r²SCAN run on TiSe3 in Pmmn, No. 59, temperature: 600, doping: 21 finished: two-signed thermoelectric power at T = 600 K = 0 μV K⁻¹
PBEsol run on GaGeTe in R-3m, temperature: 600, doping: 20 finished: two-signed thermoelectric power at T = 600 K = 4 μV K⁻¹